DFT results

When the H_i defect in zinc blende aluminum phosphide (q = -1) is calculated with PBEsol (remark: rough, as an atom is too loosely held to be harmonic), the spring constant along the H–Al axis for each of the 2 nearest Al atoms is -0.1 eV/Å², the H–Al bond-stretching force constant k (3rd–4th closest Al atoms) is -0.9 eV/Å², the radial force constant of the shortest H–P pair is 1.4 eV/Å², the H–P stretching force constant for the 2nd to 5th nearest P atoms is 1.1 eV/Å² and the bond-stretching force constant k between H and its 6th closest P atom is 0.8 eV/Å².